Compound & Case & Method & Remark & Result \\
\hline
surface reaction MoO2(C2H5)I(ads) + H(ads) → MoO2I(ads) + C2H6(ads) on Mo(110) & - & harmonic transition-state theory on optB88-vdW//rev-vdW-DF2 & the same calculation in rev-vdW-DF2 missed its lab check on barriers; a bond is so stretched that an adsorbate may be little more than its pieces; only an estimate, as no saddle converged & base-10 logarithm of the per-site reverse rate constant in s⁻¹ at 300 °C and unit coverages 6.7 \\
beta-trisilicon tetranitride & carbon-vacancy pair (CN–VN), energetically preferred configuration in each charge state & DFT-r2SCAN & the supercell may bias an open shell's anisotropy; not checked against measurements & lowest principal value of the defect elastic dipole, q = -1, Fermi energy at the valence-band maximum (expansion positive) -8.5 eV; P_2 (principal elastic dipole components ordered P_1 ≤ P_2 ≤ P_3, positive = expansive), q = -1, E_F = E_VBM 3.7 eV; maximum eigenvalue of the elastic dipole tensor P_ij for q = -1 and E_F = E_VBM (positive = expansive) 9.6 eV \\
bare Ru(0001) & Si atom (bonded to 2 N and 2 C) of intact adsorbed SiMe2(NMe2)2, coverage 0.99 per nm² & PBEsol ΔSCF on r2SCAN+rVV10 geometries & not checked against measurements; the hole is probably overscreened in this small cell & core-level Si 2p3/2 binding-energy shift (relative to Si bonded to 2 N and 2 C in gaseous SiMe2(NMe2)2, after adding the adsorbate-free surface's work function) 1.05 eV \\
a-In–Ga–Zn–O with cation ratio In:Ga:Zn = 2:1:2 & O atom (bonded to 1 In, 1 Ga and 2 Zn at 1.90 to 2.11 Å), defect-free quenched configuration #1 & LAK on r2SCAN geometries & such values missed their lab check; a learned potential made the glass & nuclear quadrupole coupling constant C_Q of ¹⁷O 1.33 MHz \\